DFT results

Formula	Symmetry	Method	Formation energy [eV per atom]
Ca2Ir2Sn	C2/c	DFT-r2SCAN	-0.7
Mg<sub>3</sub>SiO<sub>4</sub>F<sub>2</sub>	P-1	DFT-HSE06	-3.1